{"compound": "NaCuC2", "space_group": "P4/mmm, tetragonal", "system": "(110) surface plane, 15.8 Å film", "method": "PBEsol+D3(BJ)", "calculated band gap [eV]": 1.24}
{"compound": "RbYbO2", "space_group": "R-3m, rhombohedral", "system": "nitrogen-for-oxygen substitution, 1 in 14", "method": "HSE06 hybrid DFT", "density of electronic states g(E) within roughly 0.4 eV on either side of the Fermi level [states/eV per atom]": 0.484}
{"compound": "Hf2GeSiO8", "space_group": "Cmm2", "system": "V substituting for Si, 1 in 4", "method": "r2SCAN+D3(BJ)-ATM", "total spin magnetic moment of the cell [Bohr magnetons]": 1, "maximum site-projected spin moment [Bohr magnetons]": 0.847}
{"compound": "Zn2AlNO2", "space_group": "Cmc21, orthorhombic", "system": "(100) surface plane, 4.7 Å film", "method": "r2SCAN+D3(BJ)-ATM", "CBM depth below vacuum [eV]": 3.06}